Calculated properties

Task: estimate the HSE06 result for Li2AgCl3(010) in Immm (7.9 Å thick film).
Answer: CBM depth below vacuum 2.16 eV

Q: What does r2SCAN give for rutile TiO2(100) (6.9 Å thick film)?
A: The CBM depth below vacuum is 5.59 eV.
When TiO2 (rutile, P42/mnm) is measured, the electron affinity is 3.9 eV (approximate).

Q: What does r2SCAN+rVV10 give for a sheet of BiSb3Se2Te4?
A: The CBM depth below vacuum is 4.24 eV.

Q: What does r2SCAN give for InTaS2Se2(001) in P21/c (6.3 Å thick film)?
A: The CBM depth below vacuum is 4.88 eV.